r2SCAN meta-GGA gives LaCo2B2 (I4/mmm) a minimum over directions of the r2SCAN phonon-limited resistivity ρ at 300 K of 19.00 μΩ cm, a resistivity anisotropy ρ_max/ρ_min (r2SCAN) of 1.39, a phonon-limited resistivity at 77 K from the Ziman formula (r2SCAN) of 2.92 μΩ cm, a phonon-limited temperature coefficient of resistivity α (300 K) of 0.42 % per K, a Drude momentum relaxation time at T = 300 K calculated with r²SCAN of 14.4 fs and a r2SCAN plasma frequency of 3.82 eV.

r2SCAN meta-GGA gives L12 LaTl3 (Pm-3m, cubic) a minimum over directions of the r2SCAN phonon-limited resistivity ρ at 300 K of 22.59 μΩ cm, a resistivity anisotropy ρ_max/ρ_min (r2SCAN) of 1, a phonon-limited resistivity at 77 K from the Ziman formula (r2SCAN) of 5.20 μΩ cm, a phonon-limited temperature coefficient of resistivity α (r2SCAN, 300 K) of 0.34 % per K, a Drude momentum relaxation time at T = 300 K calculated with r²SCAN of 6.7 fs and a r2SCAN plasma frequency of 5.67 eV.

r2SCAN meta-GGA gives ThRhPd2 (P4/mmm, tetragonal) a minimum over directions of the r2SCAN phonon-limited resistivity ρ at 300 K of 10.39 μΩ cm, a resistivity anisotropy ρ_max/ρ_min (r2SCAN) of 1.17, a phonon-limited resistivity at 77 K from the Ziman formula (r2SCAN) of 2.21 μΩ cm, a phonon-limited temperature coefficient of resistivity α (r2SCAN, 300 K) of 0.35 % per K, an electron momentum relaxation time at 300 K (Drude model) of 18.4 fs and a r2SCAN plasma frequency of 4.81 eV.

r2SCAN meta-GGA gives HfTiOs2 (Fm-3m) a minimum over directions of the r2SCAN phonon-limited resistivity ρ at 300 K of 5.66 μΩ cm, a resistivity anisotropy ρ_max/ρ_min (r2SCAN) of 1, a phonon-limited resistivity at 77 K from the Ziman formula (r2SCAN) of 0.73 μΩ cm, a phonon-limited temperature coefficient of resistivity α (r2SCAN, 300 K) of 0.38 % per K, an electron momentum relaxation time at 300 K (Drude model) of 84.4 fs and a r2SCAN plasma frequency of 3.20 eV.

r2SCAN meta-GGA gives TaMoTc2 (Fm-3m) a minimum over directions of the r2SCAN phonon-limited resistivity ρ at 300 K of 26.65 μΩ cm, a resistivity anisotropy ρ_max/ρ_min (r2SCAN) of 1, a phonon-limited resistivity at 77 K from the Ziman formula (r2SCAN) of 3.68 μΩ cm, a phonon-limited temperature coefficient of resistivity α (r2SCAN, 300 K) of 0.37 % per K, a Drude momentum relaxation time at T = 300 K calculated with r²SCAN of 5.9 fs and a r2SCAN plasma frequency of 5.60 eV.

r2SCAN meta-GGA gives LiRh2Ge (Fm-3m, cubic) a minimum over directions of the r2SCAN phonon-limited resistivity ρ at 300 K of 3.53 μΩ cm, a resistivity anisotropy ρ_max/ρ_min (r2SCAN) of 1, a phonon-limited resistivity at 77 K from the Ziman formula (r2SCAN) of 0.48 μΩ cm, a phonon-limited temperature coefficient of resistivity α (r2SCAN, 300 K) of 0.38 % per K, an electron momentum relaxation time at 300 K (Drude model) of 34.8 fs and a r2SCAN plasma frequency of 6.32 eV.

r2SCAN meta-GGA gives ScZrCd (I4mm) a minimum over directions of the r2SCAN phonon-limited resistivity ρ at 300 K of 28.37 μΩ cm, a resistivity anisotropy ρ_max/ρ_min (r2SCAN) of 2.51, a phonon-limited resistivity at 77 K from the Ziman formula (r2SCAN) of 5.63 μΩ cm, a phonon-limited temperature coefficient of resistivity α (r2SCAN, 300 K) of 0.36 % per K, a Drude momentum relaxation time at T = 300 K calculated with r²SCAN of 15.5 fs and a r2SCAN plasma frequency of 2.98 eV.

r2SCAN meta-GGA gives CeNiAsN (P4/nmm, tetragonal) a minimum over directions of the r2SCAN phonon-limited resistivity ρ at 300 K of 38.81 μΩ cm.

r2SCAN meta-GGA gives BaNi2Al9 (P6/mmm, hexagonal) a minimum over directions of the r2SCAN phonon-limited resistivity ρ at 300 K of 19.78 μΩ cm, a resistivity anisotropy ρ_max/ρ_min (r2SCAN) of 1.5, a phonon-limited resistivity at 77 K from the Ziman formula (r2SCAN) of 3.36 μΩ cm, a phonon-limited temperature coefficient of resistivity α (r2SCAN, 300 K) of 0.38 % per K, an electron momentum relaxation time at 300 K (Drude model) of 11.6 fs and a r2SCAN plasma frequency of 4.08 eV.

r2SCAN meta-GGA predicts that TiCuGaSi (Pmmm, orthorhombic) has a minimum over directions of the r2SCAN phonon-limited resistivity ρ at 300 K of 8.64 μΩ cm, a resistivity anisotropy ρ_max/ρ_min (r2SCAN) of 1.69, a resistivity due to phonon scattering at 77 K, calculated with Ziman's formula of 1.31 μΩ cm, a phonon-limited temperature coefficient of resistivity α (r2SCAN, 300 K) of 0.38 % per K, a Drude momentum relaxation time at T = 300 K calculated with r²SCAN of 15.2 fs and a r2SCAN plasma frequency of 5.47 eV.

r2SCAN meta-GGA gives CaCu2Si2 (I4/mmm, tetragonal) a minimum over directions of the r2SCAN phonon-limited resistivity ρ at 300 K of 6.87 μΩ cm, a resistivity anisotropy ρ_max/ρ_min (r2SCAN) of 1.41, a phonon-limited resistivity at 77 K from the Ziman formula (r2SCAN) of 1.03 μΩ cm, a phonon-limited temperature coefficient of resistivity α (r2SCAN, 300 K) of 0.39 % per K, a Drude momentum relaxation time at T = 300 K calculated with r²SCAN of 16.2 fs and a r2SCAN plasma frequency of 5.95 eV.

r2SCAN meta-GGA predicts that C54-titanium disilicide has a minimum over directions of the r2SCAN phonon-limited resistivity ρ at 300 K of 10.35 μΩ cm, a resistivity anisotropy ρ_max/ρ_min (r2SCAN) of 1.13, a phonon-limited resistivity at 77 K from the Ziman formula (r2SCAN) of 0.73 μΩ cm, a phonon-limited temperature coefficient of resistivity α (r2SCAN, 300 K) of 0.42 % per K, a Drude momentum relaxation time at T = 300 K calculated with r²SCAN of 15.5 fs and a r2SCAN plasma frequency of 5.32 eV. When TiSi2 (Fddd) is measured, the plasma energy is 4.2 eV (optical).